When the (0001) surface of intermetallic V3IrAl2 (P6/mmm, #191) is calculated with PBEsol, the WF is 4.0 eV. We ran r2SCAN on the (101) surface of intermetallic Ti2BeAl (P4/mmm, #123) and found that its WF is 4.3 eV. We ran r2SCAN+rVV10 on the (10-14) surface of ScInTe2 (scandium indium telluride) (R-3m, #166) and found that its WF is 3.6 eV. When the (102) surface of Ba3Sn2RuO9 (barium tin ruthenium oxide) (P4/mmm, #123) is calculated with r2SCAN, the WF is 3.9 eV. When the (132) surface of intermetallic NbW3Mo2 (Imma, #74) is calculated with r2SCAN, the WF is 4.6 eV. When the (221) surface of intermetallic ScTaFe2 (Fm-3m, #225) is calculated with r2SCAN, the WF is 3.5 eV. When the (110) surface of MgIr2O6 (magnesium iridium oxide) (P42/mnm, #136) is calculated with r2SCAN, the WF is 6.2 eV. We ran r2SCAN on the (110) surface of ScPt2Al (Fm-3m) and found that its WF is 4.1 eV. When the (118) surface of intermetallic Ti2Mo2Ru (I4/mmm, #139) is calculated with r2SCAN, the WF is 3.7 eV. When the (11-21) surface of LiB2 (lithium boride) (P6/mmm, #191) is calculated with r2SCAN, the WF is 2.8 eV. We ran PBEsol on the (0001) surface of V16Cd8C11 (vanadium cadmium carbide) (R-3m, #166) and found that its WF is 4.4 eV. We ran r2SCAN on the (001) surface of ZrAsP (P4/nmm) and found that its WF is 5.5 eV. We ran r2SCAN on the (210) surface of intermetallic Nb4Co3NiSn4 (P-43m, #215) (no spin) and found that its WF is 4.3 eV. When the (001) surface of Cu2RhSiTe4 (I-42m, #121) is calculated with r2SCAN, the WF is 4.7 eV. When the (211) surface of NdOsB4 (neodymium osmium boride) (Pbam, #55) is calculated with r2SCAN, the WF is 3.9 eV. We ran r2SCAN on the (121) surface of ZrFeCo (Imma) and found that its WF is 4.0 eV. When the (01-12) surface of TmAl2Ge2 (P-3m1) is calculated with r2SCAN, the WF is 4.2 eV. When the (0001) surface of TiTa3S6 (titanium tantalum sulfide) (P6322, #182) is calculated with r2SCAN+rVV10, the WF is 3.9 eV. We ran r2SCAN on the (10-12) surface of AlZrTe2 (P-3m1) and found that its WF is 4.2 eV. When the (110) surface of BaRu2Si2 (barium ruthenium silicide) (Fddd, #70) is calculated with r2SCAN, the WF is 3.8 eV. When the (11-22) surface of Sc2Ti6TaN9 (scandium titanium tantalum nitride) (P-31m, #162) is calculated with r2SCAN, the WF is 2.5 eV. We ran r2SCAN+D4 on the (001) surface of Ti2Nb4N3Cl4F2 (C2/m) and found that its WF is 4.0 eV. We ran r2SCAN on the (201) surface of Hf2FeIr5B2 (hafnium iron iridium boride) (P4/mbm, #127) and found that its WF is 4.5 eV. We ran r2SCAN on the (100) surface of ordered ScAs0.5P0.5 (Fd-3m, #227) and found that its WF is 4.3 eV.